{"compound": "TaAl28", "space_group": "I-43m", "method": "r2SCAN meta-GGA", "field gradient Vzz (Ta) [×10²¹ V/m²]": 0.00}
{"compound": "PtFe3", "space_group": "Cmcm", "method": "r2SCAN meta-GGA", "plasma frequency [eV]": 5.68, "rms Fermi velocity [×10⁵ m/s]": 5.15, "resistivity times mean free path [×10⁻¹⁶ Ω m²]": 10.4, "lowest plasma frequency [eV]": 5.54, "highest plasma frequency [eV]": 5.83, "resistivity times mean free path along best axis [×10⁻¹⁶ Ω m²]": 9.65}
{"compound": "Mo2PaCaO8", "space_group": "I-4", "method": "HSE06 hybrid DFT", "theoretical least direct gap [eV]": 1.54}
{"compound": "RuV2N", "space_group": "P6_3/mmc", "method": "r2SCAN meta-GGA", "remark": "metallic, and in good metals electrons carry most of the heat", "bulk over shear modulus": 2.02, "longitudinal sound speed [km/s]": 7.69, "transverse sound speed [km/s]": 4.20, "mean sound speed [km/s]": 4.68, "Debye temperature [K]": 625, "minimum lattice thermal conductivity [W/(m K)]": 1.8}